crystal, symmetry, case, functional, remark, result
Si, -, "Mn on a lattice site (MnSi), charge -1, spin 2, about Cs symmetry, nucleus: Si with 4 Si at 2.33 to 2.36 Å, 3.94 Å from the atom with the most spin", HSE06, may be spin-contaminated, local spin population from Voronoi analysis 0.010 electrons; N_s↑ − N_s↓ in the atom's PAW sphere 0.003 electrons; PAW-sphere p spin population of the atom 0.005 electrons; integrated d spin density inside the atomic PAW sphere -0.001 electrons
gaseous IrH2F, -, name: fluorodihydridoiridium, PBE0-D3(BJ)//ωB97X-D3(BJ), -, relative electronic energy of the triplet (singlet = 0) 0.24 eV
monoclinic HfO2, P2_1/c, "P substituting for O (PO), minimum-energy configuration at every charge state", HSE06, not checked against measurements, "algebraically smallest eigenvalue of P_ij, the elastic dipole tensor, in the +1 charge state with E_F at the valence-band edge (positive if the crystal expands) 4.1 eV; median eigenvalue of P_ij for q = +1 and E_F = E_v (positive = lattice expansion) 12.0 eV; largest principal value of the elastic dipole tensor in charge state +1 with the Fermi level at the VBM (positive for lattice expansion) 19.3 eV"
gas-phase addition reaction of RuO4 with CH3OH giving RuO2(OHCH2O)(OH), -, -, transition-state theory with Eckart tunneling on r2SCAN-D4//ωB97X-D3(BJ), not checked against measurements; spin-contaminated; may be far slower at low pressure, log₁₀ of the second-order rate constant (cm³ molecule⁻¹ s⁻¹) in the infinite-pressure limit at 100 °C -18.8; log₁₀ of the second-order rate constant (cm³ molecule⁻¹ s⁻¹) in the infinite-pressure limit at 200 °C -17.5; log₁₀ of the second-order rate constant (cm³ molecule⁻¹ s⁻¹) in the infinite-pressure limit at 300 °C -16.7; log₁₀ of the second-order rate constant (cm³ molecule⁻¹ s⁻¹) in the infinite-pressure limit at 400 °C -16.0
amorphous gallium-zinc oxide (1:5 Ga:Zn), -, "Zn atom (bonded to 4 O; 3.68 Å from the defect) at interstitial H (charge +1; as a hydroxyl; nearest metals Ga at 2.3 Å, Zn at 2.6 Å, Ga at 2.7 Å, Zn at 2.9 Å and Zn at 3.1 Å)", LAK on r2SCAN geometries, such values missed their lab check; a learned potential made the glass, ⁶⁷Zn quadrupolar coupling constant C_Q -26.1 MHz
TiCpCl adsorbed on Al-terminated γ-TiAl(110), -, -, rev-vdW-DF2, -, "nearest-neighbor distance from adsorbate Ti to surface Ti 2.80 Å; nearest surface Al distance from adsorbate Ti 2.84 Å; nearest surface Al distance from adsorbate C 2.52 Å; nearest surface Al distance from adsorbate Cl 2.33 Å; r_max(Ti–C), adsorbate-internal bonds 2.40 Å; longest intra-adsorbate C-C bond length 1.44 Å"
surface reaction N2H4* + O* ⟶ NH2NH* + OH* on the Mo(321) slab, -, -, harmonic transition-state theory on rev-vdW-DF2, "this method missed its lab check on barriers; the barrier may be too low, as DFT didn't follow the whole path", "log10 of the forward rate constant in s⁻¹ at 200 °C, per site at unit coverages 9.0; log10 of the forward rate constant in s⁻¹ at 300 °C, per site at unit coverages 9.6; log10 of the forward rate constant in s⁻¹ at 400 °C, per site at unit coverages 10.0; log10 of the backward rate constant in site⁻¹ s⁻¹ at 300 °C and unit coverages 6.4"
GaP, F-43m, "coherent twin boundary on (111), rotational twin, ε_zz = +3% (z normal to the twin plane), with the work term at that fixed stress included", HSE06 on r2SCAN geometries, not checked against measurements, planar fault energy 12.0 mJ/m²
CuAl2, I4/mcm, "Ti-C pair (Ti on Al's site and interstitial C), θ phase structure, 96-site supercell, 4.03 Å apart, sharing no host neighbours, C beside 4 Al", PBEsol on rescaled r2SCAN geometries, "not checked against measurements; the interaction reaches far, so further shells and periodic images may matter", binding energy (positive for attraction) -0.231 eV
MoOCl4 adsorbate on the silicon-terminated (112) face of tetragonal-phase MoSi2, -, -, rev-vdW-DF2, this method missed its lab check on binding energies; the surface itself rearranges, "ΔG_ads (harmonic approximation, 200 °C, 10 Pa) -1.57 eV; ΔG_ads (harmonic approximation, 300 °C, 10 Pa) -1.31 eV; ΔG_ads (harmonic approximation, 400 °C, 10 Pa) -1.04 eV"
"TiN(111) ending in a complete oxygen layer at the would-be nitrogen sites, with every third O atom bonded to H", -, "reaction O-H* + MoO2Br2 → O-MoOBr2(OH)*, in-plane cell area 0.93 nm²", RPBE//r2SCAN+rVV10, r2SCAN+rVV10 missed its lab check on barriers; crowded by its periodic images; the adsorbed molecule is an ion, ΔE‡ (from the adsorbed state) 0.17 eV
amorphous InGaZnO4, -, "In atom (bonded to 6 O; 3.82 Å from the defect) at an O vacancy (charge 0; the missing O was bonded to 1 In and 2 Ga; nearest metals Ga at 1.6 Å, Ga at 1.8 Å, In at 2.3 Å, Zn at 2.9 Å and Zn at 3.0 Å)", HSE06 on r2SCAN geometries, "such values missed their lab check, which had only other elements; a learned potential made the glass", ¹¹⁵In NMR quadrupolar coupling parameter C_Q 179 MHz